Simulation summary

formula & space group & case & measured & functional & remark & result \\
\hline
3C-GaN voltage-blocking layer 40 µm thick with a dopant concentration of 2·10¹⁵ cm⁻³ & - & - & - & VASP (PBE) & - & breakdown voltage VB 1930 V; log₁₀ of the tunnelling current density Jt at the breakdown voltage -6.47 A/cm²; electron drift velocity at breakdown 1.31 10⁷ cm/s; hole ionization threshold 2.93 eV \\
dielectric stack of 2.3 nm HfO2 over 0.5 nm SiO2 topped with WC and containing 1 capping-plane yttrium and 3 oxygen-plane nitrogen atoms & - & - & - & Tsu-Esaki tunnelling with the PBEsol/HSE06 barrier and PBEsol band mass & - & log10 of the gate leakage J_leak -5.33 A/cm² \\
gallium-doped silicon with a dopant concentration of 10^20.37 cm⁻³, grown at 1200 °C under a hydrogen partial pressure of 10^0 bar and subsequently annealed at 600 °C & - & - & - & VASP (PBEsol with hybrid band edges) & - & log₁₀ of the valence-band hole concentration in cm⁻³ 20.37; thermal ionisation energy of the acceptor 0.0431 eV; log10 of the compensating charge concentration in cm⁻³ 17.85; dopant supersaturation 0.200 eV \\
potassium iridium germanide (KIrGe) & Cmcm & - & - & r2SCAN & - & V/N 29.9 Å³/atom \\
potassium aluminum molybdate & P-3m1 & - & - & r2SCAN & - & calculated smallest valence-to-conduction band separation at the same k-point 4.36 eV \\
lithium thallium oxide (LiTlO2) & R-3m & (01-18) slab & - & r2SCAN+rVV10 & perhaps lowered by a distortion & E_surf 0.36 J/m^2 \\
ZnTl2O2Cl4 & C2/m & - & - & r2SCAN+rVV10 & - & density ρ 5.91 g cm⁻³; formation energy ΔEcp relative to the most competing phases -1 meV atom⁻¹; E_coh per atom 3.01 eV atom⁻¹ \\
beryllium gallium selenide (BeGa2Se4) & I-4 & - & - & HSE06+D3 & - & V/N 21.3 Å³/atom \\
LuNdO2Se & Pnnm & - & - & r2SCAN & - & V/N 18.0 Å³/atom \\
Be-doped GaSb (10^18.83 cm⁻³) grown at 400 °C with an anion share of 0.6 & - & - & - & our DFT code (r2SCAN) & - & log₁₀ of the valence-band hole concentration in cm⁻³ 18.83; thermal ionisation energy of the acceptor 0.00997 eV; dopant supersaturation -0.431 eV \\
cesium platinum silicide (CsPtSi) & P4/nmm & - & - & PBE & - & calculated band-gap energy 0.00 eV \\
3C-BN voltage-blocking layer 30 µm thick with a dopant concentration of 2·10¹⁵ cm⁻³ & - & - & - & Golden-rule ionisation rates on PBE orbitals with energies corrected to HSE06 & - & hole ionization threshold 7.93 eV \\
CuYOSe(001) & P4/nmm & - & - & r2SCAN+rVV10 & - & E_surf 0.96 J/m^2 \\
Ag2HgBr4 & Fd-3m & ion: Ag, by: vacancy, directions: 3 & - & r2SCAN+rVV10 (on a learned potential's structures, which DFT didn't relax again where its forces were small, with any size correction from that potential's own relaxations) & - & Em (Ag vacancy, 3D) 0.18 eV \\
Ge, doped with 10^20.07 cm⁻³ Ga, grown at 800 °C & - & - & - & our DFT code (r2SCAN) & in holes, at the solubility limit & log10 doping limit (cm⁻³) 20.88 \\
RbPd5Pb3 & P4/mmm & - & - & r2SCAN & - & density ρ 9.73 g cm⁻³; formation energy ΔEcp relative to the most competing phases 14 meV atom⁻¹; E_coh per atom 3.61 eV atom⁻¹; N(EF) 0.22 per eV per atom \\
ZIF (M = Be, 2-position = F, 4,5-positions = Cl) & - & - & - & r2SCAN-D4 & - & largest cavity diameter 7.37 angstrom \\
strontium lanthanum gallium silicide (SrLa3Ga5Si) & Amm2 & - & - & r2SCAN & - & Wulff-shape surface energy Σγ_hkl A_hkl/ΣA_hkl 0.72 J/m^2; Wulff shape flatness 1.97; elongation of the Wulff polyhedron 1.08; E_f of a 5 nm nanoparticle -0.569 eV atom⁻¹ \\
Ca2P2S6 & P2_1/c & - & - & r2SCAN & - & density ρ 2.50 g cm⁻³; formation energy ΔEcp relative to the most competing phases -126 meV atom⁻¹; E_coh per atom 4.11 eV atom⁻¹ \\
cesium lithium thallium oxide (Cs3Li2Tl5O10) & P3m1 & - & - & r2SCAN & - & V/N 16.2 Å³/atom \\
ScCu2Al & Fm-3m & - & - & r2SCAN+rVV10 & - & V/N 14.5 Å³/atom \\
NiIn2 intermetallic & I4/mmm & (101) slab & - & RPBE & - & DFT (RPBE) adsorption energy for H* -0.11 eV; adsorption energy of CO calculated with the RPBE functional -1.17 eV; ΔE_H* − ΔE_CO* from RPBE 1.06 eV \\
V6C2N & P-31m & (0001) surface & - & r2SCAN & - & WF 4.84 eV \\
CoAl3O6 & R-3 & - & - & r2SCAN & - & V/N 8.5 Å³/atom \\
Cu4ZrS4 & I-42m & - & - & HSE06 & - & calculated band-gap energy 2.78 eV \\
calcium lanthanum silver silicide (CaLaAgSi2) & Cmcm & - & - & r2SCAN & - & density ρ 4.83 g cm⁻³; formation energy ΔEcp relative to the most competing phases 45 meV atom⁻¹; E_coh per atom 4.24 eV atom⁻¹; N(EF) 0.44 per eV per atom \\
barium iridium boride (BaIr6B3) & P-6m2 & - & - & r2SCAN & - & calculated band-gap energy 0.00 eV \\
+2% strained H–Si(O)–CH2–Si–Cl dimer structure & - & - & - & VASP (PBE, half hole) & - & Si 2p XPS shift of the right-hand atom 1.04 eV \\
ZrPd3 & Pm-3m & - & - & r2SCAN & - & calculated band-gap energy 0.00 eV \\
MnBrCl & C2/m & - & - & r2SCAN+rVV10 & - & heat of formation -1.44 eV atom⁻¹ \\
recoiling tin atom in +1%-strained GaSb & - & - & - & VASP (LDA) & - & threshold displacement energy 8.16 eV; activation barrier for pair recombination 0.528 eV; relaxation volume of the pair -8.23 Å3 \\
defect chalcopyrite cadmium gallium selenide & - & - & density = 5.32 g/cm³ (defect chalcopyrite) & optB86b-vdW & - & density ρ 5.22 g cm⁻³; formation energy ΔEcp relative to the most competing phases -16 meV atom⁻¹ \\